DFT results

Task: estimate the GAM result for rhombohedral AlGa<sub>5</sub>P<sub>2</sub>As<sub>4</sub> (R3) (+2.4% uniaxial deformation along [1-100]).
Answer: strain-induced change in total energy 4.310 meV atom⁻¹ and uniaxial stress σ (positive in tension) 2.568 GPa

Task: estimate the DFT (PBEsol) result for cubic NiScLiSi (F-43m) ((001) in-plane biaxial strain of +2.4%, no out-of-plane cell relaxation).
Answer: lowest Γ-point phonon frequency excluding acoustic modes (imaginary reported as negative) 193.5 cm⁻¹

Q: What does r2SCAN meta-GGA give for rhombohedral SnCdSeTe (R3m)?
A: The harmonic mean of the directional hole effective masses is 0.333 m0.

Q: What does TM give for rhombohedral Al<sub>3</sub>CoTa<sub>2</sub> (R-3m)?
A: The atomic volume is 14.4 Å³/atom.